First-principles data

As measured, La2S3 (phase not stated) has a density of 4.86 g/cm³. r²SCAN predicts that La2S3 (space group P-3m1) has a density of 4.613 g/cc, a mean NN distance of 2.882 angstrom, a length of lattice vector a of 4.652 angstrom, a unit-cell edge length c of 7.183 angstrom and an avg. 1NN shell distance (S site) of 2.988 angstrom.